Calculated properties

formula  space group  theory  result
Y3In3TiSe8  R-3m  r²SCAN+rVV10  nearest-neighbour Ti–Se distance 2.63 Å; nearest-neighbour Y–Se distance 2.83 Å; nearest-neighbour In–Se distance 3.16 Å
Ca3MgIn12  P4/mmm  r²SCAN  NN In–In separation 3.21 Å; nearest-neighbour Mg–In distance 3.21 Å; nearest-neighbour Ca–In distance 3.30 Å
Ce2Ru2In3  Pnma  r²SCAN  nearest-neighbour Ce–Ru distance 2.25 Å; nearest-neighbour Ru–In distance 2.79 Å; nearest-neighbour Ce–In distance 3.19 Å
C6H16B10  P-1  r²SCAN+rVV10  nearest-neighbour C–H distance 1.08 Å; nearest-neighbour H–B distance 1.18 Å; NN C–C separation 1.34 Å